First-principles data

When interstitial Pt in zinc-blende GeSi (space group F-43m) (ordered model, neutral) is calculated with r2SCAN meta-GGA (remark: rough, as an atom is too loosely held to be harmonic), the on-site force constant of Pt along the softest direction is 1.7 eV/Å², the on-site force constant of Pt along the intermediate principal axis is 9.9 eV/Å² and the on-site force constant of Pt along the stiffest direction is 9.9 eV/Å².